gaseous CuCl(OH), name: chloro(hydroxo)copper by G0W0@ωB97X-D3(BJ)//ωB97X-D3(BJ) (remark: not checked against measurements) -> binding energy of occupied level 1, counted from the highest, with levels of like energy grouped 11.1 eV, binding energy of occupied level 2, counted from the highest, with levels of like energy grouped 11.2 eV, binding energy of occupied level 3, counted from the highest, with levels of like energy grouped 11.3 eV, binding energy of occupied level 4, counted from the highest, with levels of like energy grouped 11.4 eV, binding energy of occupied level 5, counted from the highest, with levels of like energy grouped 11.8 eV, binding energy of occupied level 6, counted from the highest, with levels of like energy grouped 12.1 eV
bilayer of a-HfO2 on top of a-In2O3, O atom (bonded to 1 H at 0.97 Å and 2 In at 2.08 to 2.19 Å; bonded to the added H; 3.2 Å into the amorphous In2O3 from the interface) at an In vacancy with added 3 H (charge +2; 3.5 Å into the amorphous In2O3 from the interface) in a stack by HSE06 ΔSCF (remark: atoms' shifts narrowly missed their lab check; one small model of the interface; includes a wider rearrangement of the stack) -> O 1s CLS vs. the same atom with the defect absent 2.01 eV